Compound & Symmetry & System & Method & Remark & Result & experimental value \\
\hline
NaAgZn4Sc2O8 & P-3m1 & - & r²SCAN & - & volume 12.3 Å³/atom & - \\
BiInSnGeTe$_6$ & R3 & - & HSE & - & calculated band gap 1.18 eV & - \\
protactinium tin nitride (Pa$_2$SnN$_2$) & I4/mmm & - & r²SCAN & - & bulk modulus 113 GPa & - \\
beta-GaN & - & temperature: 300 & Boltzmann equation in r2SCAN & - & mean lattice thermal conductivity at 300 K by the Boltzmann equation in r2SCAN 224.03 W/(m K); lattice thermal conductivity in r2SCAN at 300 K in the worst direction 224 W/(m K); ratio of the best direction's lattice thermal conductivity to the worst's at 300 K by the Boltzmann equation in r2SCAN 1.00; mean width of the phonons, as a share of their frequency, at 300 K by the Boltzmann equation in r2SCAN 0.16 %; share of the lattice thermal conductivity that is tunnelling between modes at 300 K by the Boltzmann equation in r2SCAN 0.55 % & GaN (phase not stated): thermal conductivity = 2.3 W/(cm K) (single crystal, approximate value, dislocation density below mid 10^6) \\
cesium manganese gallium fluoride (CsMnGaF$_7$) & C2 & - & r2SCAN+U & the magnetic order is undecided & magnetic moment 0.40 μB/atom & - \\
dysprosium copper oxide (DyCuO$_3$) & Pnma & - & r2SCAN+U+rVV10 & - & shear modulus 88 GPa; Young's modulus 229 GPa & - \\
CaRhIn4 & Pmma & - & r²SCAN & - & resistivity at 300 K of a square wire 8 nm wide in r2SCAN, with any correction for spin-orbit coupling 30.0 μΩ cm; Drude lifetime of the electrons at 300 K in r2SCAN, with any correction for spin-orbit coupling 19.9 fs; phonon-limited resistivity at 77 K by Ziman's formula in r2SCAN, with any correction for spin-orbit coupling 3.62 μΩ cm; plasma energy in r2SCAN, with any correction for spin-orbit coupling 3.67 eV; rise of the phonon-limited resistivity with temperature at 300 K in r2SCAN, with any correction for spin-orbit coupling 0.347 % per K; ratio of the highest to the lowest resistivity by direction 2.20 & - \\
MgCo$_2$ intermetallic & Fd$\bar{3}$m & - & GGA-PBEsol & - & phonon-limited resistivity at 300 K along the best direction 8.16 μΩ cm; mean spin polarisation of a current that phonons alone scatter 81 %; size of the mean spin polarisation of a current that phonons alone scatter 81 %; largest spin polarisation along any direction of a current that phonons alone scatter 81 % & - \\
VSbO$_4$ & I4$_1$md & temperature: 300, grain: 50 & r2SCAN+U & - & share of the heat-carrying phonons' scattering that is by four-phonon collisions at 300 K by the Boltzmann equation in r2SCAN+U 1.9 %; free path beyond which half of the heat is carried at 300 K by the Boltzmann equation in r2SCAN+U 105.6 nm; share of the lattice thermal conductivity in r2SCAN+U at 300 K that is left in grains of 50 nm 37 % & - \\
Ga$_3$AsS$_3$ & Cm & - & a fit to the RPA's screening (on r2SCAN's bands) & - & inverse range of the screening 1.24 Å⁻¹ & - \\
copper niobium oxide (Cu$_2$Nb$_4$O$_{11}$) & Cc & - & r²SCAN & - & formation energy -2.43 eV/atom & - \\
yttrium copper oxide (YCuO$_3$) & Pnma & - & r2SCAN+U & - & density 5.89 g/cm³; energy above competing phases 63 meV/atom & - \\
copper beryllium silicide (CuBe$_4$Si) & F$\bar{4}$3m & - & GGA-PBEsol & - & density 3.80 g/cm³; energy above competing phases 166 meV/atom; states at Fermi level 0.21 per eV per atom & - \\
silver scandium selenide (AgScSe$_2$) & P$\bar{3}$m1 & temperature: 300 & Boltzmann equation in PET-MAD, on a structure that the potential relaxed and DFT didn't & - & mean lattice thermal conductivity at 300 K by the Boltzmann equation in a learned potential 1.13 W/(m K); lattice thermal conductivity in its best direction at 300 K by the Boltzmann equation in a learned potential 1.33 W/(m K); lattice thermal conductivity in its worst direction at 300 K by the Boltzmann equation in a learned potential 0.72 W/(m K); ratio of the best direction's lattice thermal conductivity to the worst's at 300 K by the Boltzmann equation in a learned potential 1.86; mean lattice thermal conductivity with one isotope of each element at 300 K by the Boltzmann equation in a learned potential 1.13 W/(m K); mean width of the phonons, as a share of their frequency, at 300 K by the Boltzmann equation in a learned potential 7.50 % & - \\
magnesium gallium fluoride (MgGaF$_3$) & Pm$\bar{3}$m & - & r²SCAN & - & magnetic moment 0.00 μB/atom & - \\
ScW2C3 & C2/m & - & r²SCAN & - & magnetic moment 0.00 μB/atom & - \\